Calculated properties

polar orthorhombic (Pca21) HfO2 with Ce on 9.38% of the cation sites, stress-free, one quasi-random Hf29Ce3O64 cell, uniform polarization reversal with oxygen crossing the cation planes, through Pbcm / r2SCAN+rVV10 (remark: not checked against measurements) / switching barrier 162.3 meV per formula unit / energy of the reversed state relative to the start, with the dopants left in place -0.2 meV per formula unit / spontaneous polarization (half the charge switched along c) 70.4 μC/cm²
SiO2/Si(111) interface with a nearby oxygen vacancy, z = 5.1 Å into a-SiO2 (z = 0 at interface 2), bonding neighbors: 2 Si / TASK (remark: one site in one model; shallow levels aren't counted) / stable charge across the gap of Si 0.00 e